Computed values

compound	symmetry	system	functional	result
zinc-blende indium(III) arsenide	-	Ir substitutional on In	HSE06	d_min(Ir–As), q = 0 2.38 angstrom; Δr(Ir) from the lattice site, q = 0 0.18 angstrom
CuAu-ordered GaAlAs2	P-4m2	Ir on Al's site, an ordered alloy	DD-RSH-CAM	d_min(Ir–As), q = -1 2.42 angstrom; Δr(Ir) from the lattice site, q = -1 0.01 angstrom; d_min(Ir–As), q = -2 2.40 angstrom; Δr(Ir) from the lattice site, q = -2 0.19 angstrom